{"formula": "Si2CGe", "sg": "R3m, #160", "case": "neutral vacant Si site (Va_Si) (4-fold site), 28-site supercell, all Δμ = 0 relative to the elemental phases", "xc": "RPBE", "remark": "doubtful: it includes the strain energy of another functional's geometry", "E_form [eV]": -3.33}
{"formula": "W2Mo2S5Se3", "sg": "P3m1, #156", "case": "neutral vacant W site (Va_W) (site 1 of 2), 36-site supercell, all Δμ = 0 relative to the elemental phases", "xc": "r2SCAN+D3(BJ)", "E_form [eV]": 6.37}
{"formula": "ordered In0.75Ga0.25Se", "sg": "P3m1, #156", "case": "neutral H interstitial (H_i), 32-site supercell, all Δμ = 0 relative to the elemental phases", "xc": "SevenNet-0 (machine-learned potential)", "remark": "doubtful: it includes the strain energy of another functional's geometry", "E_form [eV]": 0.71}
{"formula": "Ta5MoN6", "sg": "P-31m, #162", "case": "neutral Mo-on-Ta antisite (Mo_Ta) (site 2 of 3), 36-site supercell, all Δμ = 0 relative to the elemental phases", "xc": "PBE", "E_form [eV]": 0.99}
{"formula": "CuAu-type NaBi", "case": "neutral Bi self-interstitial (Bi_i), Bi-rich case, periodic cell with 32 atoms", "xc": "WC", "remark": "doubtful: it includes the strain energy of another functional's geometry", "E_form [eV]": 2.19}
{"formula": "K2TaNbO6", "sg": "Fm-3m, #225", "case": "neutral vacant O site (Va_O), 30-site supercell, all Δμ = 0 relative to the elemental phases", "xc": "BLYP", "remark": "doubtful: it includes the strain energy of another functional's geometry", "E_form [eV]": 5.77}
{"formula": "Ga3Al3As5Sb", "sg": "P3m1, #156", "case": "neutral vacant Ga site (Va_Ga) (site 3 of 3), 36-site supercell, all Δμ = 0 relative to the elemental phases", "xc": "PBE", "remark": "doubtful", "E_form [eV]": 3.24}
{"formula": "Nb2CN", "sg": "Imm2, #44", "case": "neutral vacant N site (Va_N), 32-site supercell, all Δμ = 0 relative to the elemental phases", "xc": "PBE", "E_form [eV]": 3.19}
{"formula": "Ga2AlPAs2", "sg": "P3m1, #156", "case": "neutral Ga-on-As antisite (Ga_As) (next to 3 Al and 1 Ga), 24-site supercell, all Δμ = 0 relative to the elemental phases", "xc": "vdW-DF2", "remark": "doubtful: it includes the strain energy of another functional's geometry", "E_form [eV]": 2.33}
{"formula": "Ba2LaCu3O6", "sg": "P4/mmm, #123", "case": "neutral vacant Ba site (Va_Ba), 24-site supercell, all Δμ = 0 relative to the elemental phases", "xc": "PBEsol", "E_form [eV]": 6.97}
{"formula": "AlCu", "sg": "P4/mmm, #123", "case": "neutral vacant Cu site (Va_Cu), 32-atom supercell at +1.5% equibiaxial strain parallel to (001), Cu-rich growth conditions", "xc": "PBE", "remark": "doubtful: it includes the strain energy of another functional's geometry", "E_form [eV]": 0.06}
{"formula": "Sc5InN6", "sg": "P-3m1, #164", "case": "neutral vacant N site (Va_N) (site 1 of 3), 48-site supercell, all Δμ = 0 relative to the elemental phases", "xc": "LDA", "remark": "doubtful: it includes the strain energy of another functional's geometry", "E_form [eV]": 4.03}
{"formula": "MoS2", "case": "neutral vacant Mo site (Va_Mo) in a sheet, S-rich, in-plane εxx = εyy = +1.5%, 36 atoms per cell", "xc": "PBE", "remark": "doubtful: it includes the strain energy of another functional's geometry", "E_form [eV]": 4.48}
{"formula": "Y2TaNbO8", "sg": "C2, #5", "case": "neutral Ta-on-Nb antisite (Ta_Nb), 48-site supercell, all Δμ = 0 relative to the elemental phases", "xc": "r2SCAN", "E_form [eV]": -0.56}
{"formula": "In3GaAl2As6", "sg": "P3m1", "case": "neutral H interstitial, 36-atom cell, from the pure elements", "xc": "r2SCAN", "E_form [eV]": 1.71}
{"formula": "ordered Hf0.125Zr0.875N", "sg": "C2/m, #12", "case": "neutral H interstitial (H_i), 32-site supercell, all Δμ = 0 relative to the elemental phases", "xc": "LDA", "remark": "doubtful: it includes the strain energy of another functional's geometry", "E_form [eV]": 0.92}
{"formula": "YB2C2", "sg": "P4/mbm, #127", "case": "neutral vacant B site (Va_B), 40-site supercell, all Δμ = 0 relative to the elemental phases", "xc": "rev-vdW-DF2", "remark": "doubtful: it includes the strain energy of another functional's geometry", "E_form [eV]": 2.89}
{"formula": "InGaPAs", "sg": "R3m, #160", "case": "neutral vacant P site (Va_P), 28-site supercell, all Δμ = 0 relative to the elemental phases", "xc": "AM05", "remark": "doubtful: it includes the strain energy of another functional's geometry", "E_form [eV]": 2.62}
{"formula": "TiAl", "sg": "P-6m2, #187", "case": "neutral N interstitial (N_i), Ti-rich case, periodic cell with 36 atoms", "xc": "WC", "remark": "doubtful: it includes the strain energy of another functional's geometry", "E_form [eV]": -2.53}
{"formula": "rock-salt LaAs", "case": "neutral vacant As site (Va_As), La-rich case, periodic cell with 32 atoms", "xc": "r2SCAN", "E_form [eV]": 0.07}
{"formula": "NiIn2", "sg": "Fm-3m, #225", "case": "neutral vacant In site (Va_In), Ni-rich case, periodic cell with 24 atoms", "xc": "SevenNet-0 (machine-learned potential)", "E_form [eV]": 1.14}
{"formula": "2H-MoSe2", "sg": "P63/mmc, #194", "case": "neutral Mo self-interstitial (Mo_i), Se-rich case, periodic cell with 24 atoms", "xc": "vdW-DF", "remark": "doubtful: it includes the strain energy of another functional's geometry", "E_form [eV]": 5.86}
{"formula": "ordered Al0.2Sc0.8N", "sg": "R-3m, #166", "case": "neutral O interstitial (O_i), 40-site supercell, all Δμ = 0 relative to the elemental phases", "xc": "r2SCAN+rVV10", "remark": "doubtful: it includes the strain energy of another functional's geometry", "E_form [eV]": 0.60}
{"formula": "ScAl2N3", "sg": "Immm, #71", "case": "neutral vacant Al site (Va_Al), 30-site supercell, all Δμ = 0 relative to the elemental phases", "xc": "PBEsol", "remark": "doubtful", "E_form [eV]": 7.54}
{"formula": "LiFeAs", "sg": "P4/nmm, #129", "case": "neutral vacant As site (Va_As), 24-site supercell, all Δμ = 0 relative to the elemental phases", "xc": "PBEsol", "remark": "doubtful", "E_form [eV]": 3.05}
{"formula": "L12 Pd3Sn", "sg": "Pm-3m", "case": "neutral Sn interstitial, 32-atom cell, Pd-rich", "xc": "PBE", "E_form [eV]": 6.35}
{"formula": "HfSi5N8", "sg": "I-4, #82", "case": "neutral vacant N site (Va_N) (next to 3 Si), 28-site supercell, all Δμ = 0 relative to the elemental phases", "xc": "LDA", "remark": "doubtful: it includes the strain energy of another functional's geometry", "E_form [eV]": 5.73}
{"formula": "PtBi2", "sg": "P31m", "case": "neutral Bi vacancy (site 3 of 3), 27-atom cell, Pt-rich", "xc": "PBE", "E_form [eV]": 0.89}
{"formula": "Cd2Sn2SSe3", "sg": "R3m, #160", "case": "neutral vacant Sn site (Va_Sn) (next to 6 Se), 32-site supercell, all Δμ = 0 relative to the elemental phases", "xc": "PET-MAD-S 1.6 (machine-learned potential)", "E_form [eV]": 0.84}
{"formula": "MgZn5O6", "sg": "Cm", "case": "neutral Zn vacancy (site 2 of 5), 36-atom cell, from the pure elements", "xc": "PBE", "E_form [eV]": 5.38}
{"formula": "ordered Ge1.5Si1.5N4", "sg": "P-6, #174", "case": "neutral H interstitial (H_i), 28-site supercell, all Δμ = 0 relative to the elemental phases", "xc": "PBE+D3(BJ)", "remark": "doubtful: it includes the strain energy of another functional's geometry", "E_form [eV]": 2.51}
{"formula": "MoNbTe4", "sg": "P-6m2", "case": "neutral Nb vacancy, 24-atom cell, from the pure elements", "xc": "PBEsol", "remark": "doubtful: it includes the strain energy of another functional's geometry", "E_form [eV]": 2.78}